Simulation summary

formula & symmetry & system & method & calculated energy band gap [eV] \\
\hline
La$_{3}$Sc$_{3}$P$_{2}$As$_{3}$Sb & Cm, No. 8 & - & hybrid DFT (HSE06) & 0.0 \\
VSn2PtSe8 & P3m1 & +1.6% uniaxial strain along [0001], other dimensions held & hybrid DFT (HSE06) & 0.0 \\